Formula; Space group; experiment; Theory; Remark; Formation energy [eV per atom]
PtH2Br2; Cmmm; -; rVV10; -; -0.04
Mg2Ge4TeS2Se3; Cm; -; LDA; doubtful: it includes the strain energy of another functional's geometry; -0.55
CsHSe; Pm; CsHSe (Pm-3m): formation enthalpy -36.7 kcal/mol (298 K); LDA+SOC; doubtful: it includes the strain energy of another functional's geometry; -0.77
Pt2CuAl2 intermetallic; P3m1; -; HSE06; -; -0.78
ScTeH; P-6m2; -; LDA; -; -1.11
NbNi2Cu; I4/mmm; -; LDA; -; -0.16
LiInSeS; I2_12_12_1; -; r2SCAN+rVV10; doubtful: it includes the strain energy of another functional's geometry; -1.10
scandium hafnium nitride (ScHfN); P-6m2; -; MS1; -; -1.23
SrPd2SiP; I4mm; -; r2SCAN+SOC; -; -0.87
CuAuSn; I4/mmm; -; LAK; doubtful: it includes the strain energy of another functional's geometry; 0.04
MgAu2SiSSe3; Cm; -; LDA; -; -0.41
magnesium zinc oxide (MgZn2O3); Imm2; -; PBEsol; -; -1.87